Simulation summary

When Mo2Ru5 (R-3m) is calculated with LDA, the density of states within about 0.2 eV of the Fermi level is 1.169 states/eV per atom. We ran N12 on MgCdSi2P4 (I-4) and found that its calculated widest gap near the Fermi level is 1.602 eV and its calculated gap between filled and empty levels is 1.602 eV. When the CaCu2GeS4 (100) surface (I-42m) (film thickness 11.6 Å) is calculated with r2SCAN, the electron affinity is 3.5 eV. We ran PBEsol on a neutral yttrium antisite on the hafnium site (Y_Hf) in ordered YHf0.5Zr0.5N2 (P2/m) (32 atoms/cell) and found that its density of states within about 0.4 eV of the Fermi level is 0.203 states/eV per atom. We ran HSE06 on a neutral Y vacancy in YScInN3 (P4/nmm) (48-atom cell) and found that its calculated widest gap near the Fermi level is 1.439 eV and its calculated gap between filled and empty levels is 0.000 eV. When V4AuSiB2 (Amm2) is calculated with r2SCAN+D3(BJ), the volume is 12 Å³/atom. When Al substituting for Sn (site 4 of 4) in Sn4S6SeTe (P3m1) (1 in 16) is calculated with OFR2 (remark: doubtful: it includes the strain energy of another functional's geometry), the substitution energy is -0.8 eV. When a (010)-cut slab of IrGa2O6 (~10 Å thick, indexed on the ordered crystal's axes, outermost O replaced by S) is calculated with r2SCAN, the density of states within about 0.2 eV of the Fermi level is 0.305 states/eV per atom, the spin polarisation near the Fermi level is -35.72 % and the largest spin moment on one atom is 0.475 μB. When the CaPSe3 (110) surface (P2_1/c) (film thickness 9.0 Å) is calculated with PBEsol, the calculated band gap is 0.7 eV. We ran r2SCAN on a substitutional sulfur impurity at the oxygen site (S_O) (site 3 of 4) in Y3BiO7 (Cmcm) (on 1 of 28 sublattice sites) and found that its substitution energy is 3.8 eV. We ran PBEsol on a substitutional aluminum impurity at the boron site (Al_B) in AlB2-type NbB2 (x_Al = 2.78%) and found that its density of states within about 0.4 eV of the Fermi level is 0.338 states/eV per atom. When a neutral selenium antisite on the sulfur site (Se_S) (site 7 of 7) in ordered Cd0.625Zn0.375S0.875Se0.125 (P3m1) (48 atoms/cell) is calculated with HSE06, the calculated widest gap near the Fermi level is 1.727 eV and the calculated gap between filled and empty levels is 1.727 eV. We ran PBEsol on a (101) film of Nb2Cu (about 8 Å thick) and found that its density of states within about 0.2 eV of the Fermi level is 1.262 states/eV per atom. When a substitutional vanadium impurity at the copper site in 3R β-CuCNS (x_V = 25%) is calculated with r2SCAN, the net spin moment of the cell is 4 μB. When a (100) film of NbIr2Cu (about 8 Å thick ({110} on the underlying tetragonal axes), with Ag for the outermost Cu) is calculated with HSE06, the work function is 4.5 eV. We ran PBEsol on the (110) surface of Hf2MoRu (P4/mmm) (6.8 Å film) and found that its work function is 4.5 eV.